Calculations on a nanosheet of CdSc2Se4 (two layers, turned 180°, Se over Sc) with PBE+D3(BJ) (remark: doubtful) yield an ionisation energy of 5.20 eV.
Calculations on a nanosheet of CaCl2 (two layers, turned 180°, Cl over Cl) with HSE06@PBE yield an ionisation energy of 9.07 eV.
Calculations on a nanosheet of SnS2 (two layers, turned 180°, S over S) with r2SCAN+rVV10 yield an ionisation energy of 7.07 eV.
With rVV10, we obtain for a nanosheet of WSeTe (remark: doubtful) an ionisation energy of 4.72 eV.
With r2SCAN meta-GGA, we obtain for a sheet of SnSe2 (two layers, parallel, Se over Sn) an ionisation energy of 6.31 eV.
Calculations on a nanosheet of MoSSe (two layers, parallel, S over Mo) with PBE+D3(BJ) (remark: doubtful) yield an ionisation energy of 4.47 eV.
Calculations on a nanosheet of InGaS2 (two layers, turned 180°, S over S) with r2SCAN+D3(BJ) (remark: doubtful) yield an ionisation energy of 6.73 eV.
Calculations on a nanosheet of BiSbTe3 (two layers, parallel, Te over a deeper Te) with PBE+D3(BJ) (remark: doubtful) yield an ionisation energy of 4.76 eV.
Calculations on a nanosheet of BiSbSe3 (two layers, turned 180°, Se over Sb) with r2SCAN+rVV10 (remark: doubtful) yield an ionisation energy of 5.49 eV.
Calculations on a nanosheet of Ga2TeSe (two layers, parallel, Te over Se) with DFT-LDA (remark: doubtful) yield an ionisation energy of 5.65 eV.
With GGA-PBE, we obtain for a nanosheet of WTe2 an ionisation energy of 4.68 eV.
Calculations on a nanosheet of PtSSe with DFT-LDA (remark: doubtful) yield an ionisation energy of 6.23 eV.
Calculations on a sheet of Al2TeSe (two layers, turned 180°, Se over Te) with PBEsol+D3(BJ) (remark: doubtful) yield an ionisation energy of 5.09 eV.
Calculations on a nanosheet of PtSe2 with PBE+D3(BJ) yield an ionisation energy of 5.64 eV.
With DFT-LDA, we obtain for a nanosheet of WS2 an ionisation energy of 5.94 eV.
Calculations on a nanosheet of Ge2SbBiSe5 (two layers, turned 180°, Se over Sb) with HSE06 hybrid DFT yield an ionisation energy of 5.34 eV.
With HSE06 hybrid DFT, we obtain for a nanosheet of PtS2 an ionisation energy of 7.11 eV.
With PBE+D3(BJ), we obtain for a nanosheet of BiSbSe2Te (two layers, turned 180°, Se over Se) an ionisation energy of 5.42 eV.
With DFT-LDA, we obtain for a nanosheet of Bi2Te3 (two layers, parallel, Te over Te) an ionisation energy of 5.29 eV.
With GGA-PBEsol, we obtain for a nanosheet of GeC an ionisation energy of 4.52 eV.
Calculations on a nanosheet of InTe (two layers, turned 180°, Te over In) with HSE06 hybrid DFT yield an ionisation energy of 5.39 eV.
With TPSS, we obtain for a nanosheet of GeSb2Te4 (remark: doubtful) an ionisation energy of 4.56 eV.
Calculations on a nanosheet of InSbSeTe2 with HSE06@PBE (remark: doubtful) yield an ionisation energy of 5.67 eV.
Calculations on a nanosheet of InS (two layers, parallel, S over S) with r2SCAN meta-GGA yield an ionisation energy of 6.47 eV.
Calculations on a nanosheet of CdBr2 (two layers, turned 180°, Br over a deeper Br) with PBE+D3(BJ) yield an ionisation energy of 7.19 eV.
Calculations on a nanosheet of InSe (two layers, turned 180°, Se over a hollow) with SCAN yield an ionisation energy of 5.85 eV.
Calculations on a nanosheet of Bi2S3 (two layers, parallel, S over S) with PBE+D3(BJ) yield an ionisation energy of 6.27 eV.
Calculations on a sheet of InGaSSe (two layers, parallel, S over Se) with HSE06@PBE (remark: doubtful) yield an ionisation energy of 5.81 eV.
Calculations on a nanosheet of SbBiSeTe2 (two layers, parallel, Te over Se) with PBE+D3 (remark: doubtful) yield an ionisation energy of 5.08 eV.
Calculations on a nanosheet of ZrSeTe (two layers, parallel, Te over Se) with r2SCAN meta-GGA (remark: doubtful: the smearing may have much effect on the result) yield an ionisation energy of 5.58 eV.
Calculations on a nanosheet of HfSTe (two layers, parallel, S over Hf) with PBE+D3(BJ) yield an ionisation energy of 5.23 eV.
With DFT-LDA, we obtain for a nanosheet of WSTe (remark: doubtful) an ionisation energy of 4.58 eV.